Simulation summary

Calculations on the zirconium palladium platinum silicide ZrPdPtSi2 [#119] with GAM (remark: doubtful: it includes the strain energy of another functional's geometry) yield an energy of mixing from ZrPt2Si2 and ZrPd2Si2 in the I4/mmm structure of -15.27 meV/atom.